DFT results

Calculations on CaPd2Si2 in I4/mmm with r2SCAN yield a difference in reflectivity between polarization directions at a wavelength of 800 nm of 10 points and an intermediate principal plasma energy normalized to the largest of 0.94.

With r2SCAN, we obtain for Na23Ba6B30 in P4/mmm (wavelength: 800, thickness: 10) a difference in reflectivity between polarization directions at a wavelength of 800 nm of 6 points.

With PBEsol, we obtain for cubic Li<sub>3</sub>Sn in Fm-3m (wavelength: 800, thickness: 10) a difference in reflectivity between polarization directions at a wavelength of 800 nm of 0 points.

Calculations on trigonal CN<sub>2</sub>NbZr<sub>2</sub> in P3m1 (wavelength: 800, thickness: 10) with PBEsol yield a difference in reflectivity between polarization directions at a wavelength of 800 nm of 4 points.

Calculations on orthorhombic HgNa in Cmmm (wavelength: 800, thickness: 10) with PBEsol yield a difference in reflectivity between polarization directions at a wavelength of 800 nm of 8 points.